We ran PBEsol on a neutral Rb-on-Sr antisite defect in Rb$_2$SrCaAs$_2$ (#115) (24-atom cell, from the pure elements) and found that its ΔE$_f$ is 2.6 eV.
When a neutral Zr-on-Hf antisite in Hf3Zr3NiSb2 (P31m) (27-atom cell, from the pure elements) is calculated with PBEsol, the ΔE$_f$ is 0.0 eV.
When the neutral Pt self-interstitial in PtAu$_4$ (#87) (30-atom cell, Pt-rich) is calculated with PBEsol, the ΔE$_f$ is 4.2 eV.
When a neutral Ga vacancy (next to 2 N) in InGa2N2As (Imm2) (30-atom cell, from the pure elements) is calculated with PET-OMat-S (machine-learned potential), the ΔE$_f$ is 0.4 eV.
When a neutral Ge-on-Te antisite defect in SnGe$_5$Se$_5$Te (#156) (48-atom cell, from the pure elements) is calculated with HSE06 (remark: doubtful: it includes the strain energy of another functional's geometry), the ΔE$_f$ is 1.2 eV.
We ran WC on a neutral I vacancy (next to 1 Cs, 3 In and 2 Tl) in CsTlIn2I4 (P2/m) (32-atom cell, from the pure elements) (remark: doubtful: it includes the strain energy of another functional's geometry) and found that its ΔE$_f$ is 3.1 eV.
We ran AM05 on a neutral Na interstitial in Rb2NaVF6 (Fm-3m) (30-atom cell, from the pure elements) (remark: doubtful: it includes the strain energy of another functional's geometry) and found that its ΔE$_f$ is 1.0 eV.
We ran r2SCAN on neutral O in an interstitial position in LaPdIn$_4$Ga$_2$ (#123) (32-atom cell, from the pure elements) and found that its ΔE$_f$ is -2.7 eV.
When a neutral Se-on-S antisite defect in Ag$_2$HgGeS$_2$Se$_2$ (#5) (32-atom cell, from the pure elements) is calculated with PBEsol, the ΔE$_f$ is 0.2 eV.
When a neutral Mg-on-Pt antisite defect in MgPtPdAg (#47) (32-atom cell, from the pure elements) is calculated with MACE-MPA-0 (machine-learned potential), the ΔE$_f$ is 0.0 eV.
When the neutral Sb self-interstitial in Ge$_2$SbSe$_3$ (#2) (36-atom cell, from the pure elements) is calculated with mBEEF (remark: doubtful: it includes the strain energy of another functional's geometry), the ΔE$_f$ is 1.3 eV.
We ran PBEsol on a neutral Se-on-Hg antisite in Cd3HgSe2Te2 (Amm2) (32-atom cell, from the pure elements) and found that its ΔE$_f$ is 1.5 eV.
We ran rev-vdW-DF2 on a neutral Ga-on-Al antisite defect (next to 4 As) in Ga$_5$Al$_2$As$_6$Sb (#8) (42-atom cell, from the pure elements) (remark: doubtful: it includes the strain energy of another functional's geometry) and found that its ΔE$_f$ is 0.5 eV.
When a neutral vacant Zn site in BaZnGa (#62) (24-atom cell, from the pure elements) is calculated with r²SCAN+D4, the ΔE$_f$ is 0.9 eV.
We ran r2SCAN on a neutral vacant W site in Nb$_6$WRh (#200) (32-atom cell, from the pure elements) and found that its ΔE$_f$ is 2.8 eV.
We ran r2SCAN on a neutral Se-on-Te antisite defect (site 1 of 2) in Zn$_8$S$_3$Se$_3$Te$_2$ (#156) (48-atom cell, from the pure elements) and found that its ΔE$_f$ is -0.9 eV.
When a neutral Ir-on-Sc antisite defect (14-fold site) in Sc$_3$Ir$_2$Cu (#123) (24-atom cell, from the pure elements) is calculated with HSE06 (remark: doubtful: it includes the strain energy of another functional's geometry), the ΔE$_f$ is 1.9 eV.
When a neutral vacant Ca site (5-fold site) in Ca$_5$Ge$_3$ (#140) (32-atom cell, Ge-rich) is calculated with r2SCAN, the ΔE$_f$ is 1.5 eV.
When a neutral vacant As site in Y$_3$AsTe$_2$ (#164) (54-atom cell, from the pure elements) is calculated with WC (remark: doubtful: it includes the strain energy of another functional's geometry), the ΔE$_f$ is 4.3 eV.
When a neutral W-on-Nb antisite defect in TiNbWAl (#216) (32-atom cell, from the pure elements) is calculated with r²SCAN-L (remark: doubtful: it includes the strain energy of another functional's geometry), the ΔE$_f$ is 0.4 eV.
We ran rVV10 on a neutral vacant S site (site 1 of 3) in HfPt$_2$S$_3$Se$_3$ (#156) (36-atom cell, from the pure elements) and found that its ΔE$_f$ is 2.1 eV.
When a neutral Pd-on-Mg antisite defect in MgZrPd$_2$ (#123) (32-atom cell, from the pure elements) is calculated with HSE06 (remark: doubtful: it includes the strain energy of another functional's geometry), the ΔE$_f$ is 0.0 eV.
When a neutral vacant Ge site (site 6 of 6) in SnGe$_6$Si (#8) (32-atom cell, from the pure elements) is calculated with r2SCAN, the ΔE$_f$ is 2.4 eV.
When a neutral vacant As site (site 1 of 2) in Ga$_5$As$_2$Sb$_3$ (#8) (30-atom cell, from the pure elements) is calculated with PBEsol+D3 (remark: doubtful: it includes the strain energy of another functional's geometry), the ΔE$_f$ is 2.9 eV.